Calculations on ordered ZnTe₀.₈₇₅S₀.₁₂₅ (F-43m, #216) with r²SCAN+rVV10 yield a theoretical density of 5.58 g/cc, a signed distance to the hull of all other phases (positive above) of 30 meV/atom and an E_coh of 2.69 eV/atom.
With r²SCAN+rVV10, we obtain for zinc-blende GaSb (F-43m) a cell volume per atom of 28.4 Å3/atom.
Calculations on Na₄OCl₂ (I4/mmm, #139) with the RPA on the volume (on PBEsol's orbitals) yield a volume in the random-phase approximation of 19.70 Å3/atom.
Calculations on Ba₃Bi₂O₆ (I4/mmm, #139) with r2SCAN yield a theoretical density of 7.23 g/cc, a signed distance to the hull of all other phases (positive above) of 42 meV/atom and an E_coh of 4.70 eV/atom.